r2SCAN gives BiGaTeO6 (space group P-31c, #163) a static dielectric constant ε_0 of 24.4. r2SCAN gives Pb2TmSbO6 (space group R-3, #148) a Sb–O nearest-neighbor distance of 1.99 angstrom, a Tm–O nearest-neighbor distance of 2.20 angstrom and a Pb–O nearest-neighbor distance of 2.60 angstrom. r²SCAN + SOC gives holes in Cu3GaAl2Se6 (space group C2, #5) (remark: The undoped crystal's own electrons and holes change the coefficient by 10 μV/K or more up to 10¹⁸ per cm³ at 900 K, and the second set's often at heavier doping and lower temperature too. Those values hang on the gap, and on giving electrons and holes the same relaxation time. r2SCAN usually makes a gap too narrow. HSE06 gives these bands a gap of 1.87 eV) a thermoelectric power (TEP) at 600 K with doping of 1e+18 per cubic centimetre of 654 μV K⁻¹, a thermoelectric power (TEP) at 600 K with doping of 1e+19 per cubic centimetre of 457 μV K⁻¹, a thermoelectric power (TEP) at 600 K with doping of 1e+20 per cubic centimetre of 271 μV K⁻¹ and a thermoelectric power (TEP) at 600 K with doping of 1e+21 per cubic centimetre of 124 μV K⁻¹. r2SCAN gives SrZnPdF6 (space group P312, #149) a r.m.s. amplitude of thermal vibration of Sr along the c-axis at T = 298 K of 0.089 angstrom, a Sr RMS displacement ⊥ c at 298 K of 0.105 angstrom, a r.m.s. amplitude of thermal vibration of Zn along the c-axis at T = 298 K of 0.120 angstrom, a Zn RMS displacement ⊥ c at 298 K of 0.096 angstrom, a r.m.s. amplitude of thermal vibration of Pd along the c-axis at T = 298 K of 0.110 angstrom and a Pd RMS displacement ⊥ c at 298 K of 0.092 angstrom. r²SCAN+U gives beta-Mn2V2O7 (remark: has imaginary modes) a minimum phonon frequency (negative if imaginary) of -36 cm⁻¹, a phonon cutoff frequency of 968 cm⁻¹ and a highest zone-center longitudinal optical phonon frequency of 968 cm⁻¹. r2SCAN gives Ag2Al2Te3S (space group C2, #5) (remark: signs depend on the cell's orientation) a d23 (SHG) of 22.5 pm/V, a d14 (SHG) of 19.9 pm/V, a d16 (SHG) of -14.7 pm/V and a d22 (SHG) of 6.89 pm/V. r2SCAN predicts that Zn2TeS (space group P-4m2) has a phonon cutoff frequency of 298 cm⁻¹, a highest zone-center longitudinal optical phonon frequency of 295 cm⁻¹, a centroid of the phonon DOS of 163 cm⁻¹, a Debye temp. (from avg. phonon frequency) of 312 K, a widest gap in the phonon density of states of 36 cm⁻¹ and a zero-point vibrational energy (ZPVE) of 30.3 meV/atom. r2SCAN predicts that Sc2Ga2Te (space group R-3m) has a ρ_a(300 K) of 22 μΩ cm and a c-axis resistivity at 300 K of 28 μΩ cm.